Simulation summary

| compound | functional | remark | result |
|---|---|---|---|
| Ge adatom on W(110) | transition-state theory on RPBE with r2SCAN+rVV10's prefactor | the same calculation in r2SCAN+rVV10 missed its lab check on barriers | hopping rate per path in the easiest direction at 25 °C 400 s⁻¹; hopping rate per path in the easiest direction at 100 °C 39000 s⁻¹; hopping rate per path in the easiest direction at 250 °C 7.2e+06 s⁻¹; hopping rate per path in the easiest direction at 400 °C 1.3e+08 s⁻¹ |
| isolated Mo adatom on Cu(111) with 25% Co in the top layer | transition-state theory on PBEsol | not checked against measurements; functionals disagree on its spin; the added element's arrangement is assumed | hopping rate per path in the easiest direction at 25 °C 1.6e-09 s⁻¹; hopping rate per path in the easiest direction at 100 °C 3.1e-05 s⁻¹; hopping rate per path in the easiest direction at 250 °C 2.4 s⁻¹; hopping rate per path in the easiest direction at 400 °C 1200 s⁻¹ |
| Cl adatom on Zr(0001) | transition-state theory on PBEsol | the same calculation in r2SCAN+rVV10 missed its lab check on barriers; only a scale, as the barrier is under 3 kT | hopping rate per path in the easiest direction at 400 °C 2.7e+11 s⁻¹ |
| a single Ga adatom on bare β-Mo2N(001) | transition-state theory on RPBE with rev-vdW-DF2's prefactor | the same calculation in r2SCAN+rVV10 missed its lab check on barriers | hopping rate per path in the easiest direction at 25 °C 36 s⁻¹; hopping rate per path in the easiest direction at 100 °C 6300 s⁻¹; hopping rate per path in the easiest direction at 250 °C 2.3e+06 s⁻¹; hopping rate per path in the easiest direction at 400 °C 6.1e+07 s⁻¹ |